Within PBE, Al2Ga2MgZnO8 (Imm2) (remark: doubtful: it includes the strain energy of another functional's geometry) is found to have an excess enthalpy over a mechanical mixture of Imma AlGaZnO4 and Imma AlGaMgO4 of -1.686 meV atom⁻¹.